Calculated properties

rVV10 run on rhombohedral PtSe (R-3m) finished: E_f = -0.25 eV atom⁻¹
GAM run on orthorhombic TiZr2C2 (Immm) finished: E_f = -0.19 eV atom⁻¹